[vdW-DF2] chalcopyrite CdSiAs2 in I-42d, -2.25% biaxial strain in the (100) plane, other dimensions held: effective mass of electrons = 0.06 m_e